Computed values

r2SCAN+rVV10 run on amorphous hydrogenated silicon-rich nitride (SiN:H) with 13 atomic percent hydrogen (simulation cell Si₅₂N₅₆H₁₆), one NH3 molecule, at one cell's bottleneck, in a ring of 8 Si and 7 N atoms, centred 1.47 Å from the nearest atom of the undisturbed glass, closest contact H to H 1.57 Å (remark: not checked against measurements; the glass is a bond-switching model; for the intact gas, which may also react with the glass; one of the path's saddles is unconfirmed, so the barrier may be too low; a lower path may be missing) finished: barrier to permeation (highest point of the easiest path through the glass, relative to the free gas) = 3.18 eV, barrier to diffusion (highest point of the easiest path through the glass, relative to the lowest site) = 3.80 eV, zero-point correction to the barrier to permeation = 0.15 eV
r2SCAN+rVV10 run on amorphous-phase GeS₂, one NH3 molecule, at one cell's bottleneck, in a ring of 11 Ge and 11 S atoms, centred 2.4 Å from the nearest atom of the undisturbed glass, closest contact H to S 2.24 Å (remark: not checked against measurements; a learned potential made the glass; the barrier is only a lower bound for its path; a lower path may be missing) finished: barrier to permeation (highest point of the easiest path through the glass, relative to the free gas) = 0.39 eV, barrier to diffusion (highest point of the easiest path through the glass, relative to the lowest site) = 2.35 eV, zero-point correction to the barrier to permeation = 0.05 eV
r2SCAN on r2SCAN+rVV10 geometries run on amorphous-phase LaAlO₃, one H2O molecule (remark: not checked against measurements; a learned potential made the glass; for the intact gas, which may also react with the glass; may be too low, as a cell with no path isn't counted; in some cells the gas reacts beyond the saddle, or one of the path's saddles is unconfirmed, so the barrier may be too low, or a lower path may be missing) finished: barrier to permeation (highest point of the easiest path through the glass, relative to the free gas, median from one cell) = 1.78 eV, barrier to diffusion (highest point of the easiest path through the glass, relative to the lowest site, median from one cell) = 2.67 eV
PBE0-D3(BJ) on r2SCAN+rVV10 geometries run on amorphous Na2Si2O5, one N2 molecule, at one cell's bottleneck, centred 0.74 Å from the nearest atom of the undisturbed glass, closest contact N to Na 2.34 Å (remark: not checked against measurements; a learned potential made the glass; bonds of the glass change; what the saddle joins is unconfirmed; the barrier is only a lower bound for its path; one of the path's saddles is unconfirmed, so the barrier may be too low; a lower path may be missing) finished: barrier to permeation (highest point of the easiest path through the glass, relative to the free gas) = 1.29 eV, barrier to diffusion (highest point of the easiest path through the glass, relative to the lowest site) = 1.32 eV
rev-vdW-DF2 on r2SCAN+rVV10 geometries run on amorphous-phase WO₃, one N2 molecule, at one cell's bottleneck, centred 3.34 Å from the nearest atom of the undisturbed glass, closest contact N to O 3.12 Å (remark: not checked against measurements; a learned potential made the glass; its cells are open ones, with large voids; the gas only turns or shifts at the saddle; the barrier is only a lower bound for its path; a lower path may be missing) finished: barrier to permeation (highest point of the easiest path through the glass, relative to the free gas) = -0.13 eV, barrier to diffusion (highest point of the easiest path through the glass, relative to the lowest site) = 0.20 eV
r2SCAN on r2SCAN+rVV10 geometries run on amorphous-phase Zr₂Al₂O₇, one H2 molecule, at one cell's bottleneck, in a ring of 3 Al, 2 Zr and 5 O atoms, centred 1.17 Å from the nearest atom of the undisturbed glass, closest contact H to O 1.74 Å (remark: not checked against measurements; a learned potential made the glass; bonds of the glass change; for the intact gas, which may also react with the glass; a lower path may be missing) finished: barrier to permeation (highest point of the easiest path through the glass, relative to the free gas) = 2.27 eV, barrier to diffusion (highest point of the easiest path through the glass, relative to the lowest site) = 2.02 eV
PBE0-D3(BJ) on r2SCAN+rVV10 geometries run on amorphous-phase Y₂Si₂O₇, one Ne atom (remark: not checked against measurements; a learned potential made the glass) finished: barrier to permeation (highest point of the easiest path through the glass, relative to the free gas, median over 5 cells) = 2.06 eV, barrier to diffusion (highest point of the easiest path through the glass, relative to the lowest site, median over 5 cells) = 1.95 eV
r2SCAN on r2SCAN+rVV10 geometries run on amorphous SiOₓ with x = 1.5 (modelled as Si44O66), one Ar atom, at one cell's bottleneck, in a ring of 7 Si and 5 O atoms, centred 2.28 Å from the nearest atom of the undisturbed glass, closest contact Ar to O 2.66 Å (remark: not checked against measurements; the glass is a bond-switching model; the top is approximate, as no saddle converged) finished: barrier to permeation (highest point of the easiest path through the glass, relative to the free gas) = 1.51 eV, barrier to diffusion (highest point of the easiest path through the glass, relative to the lowest site) = 1.55 eV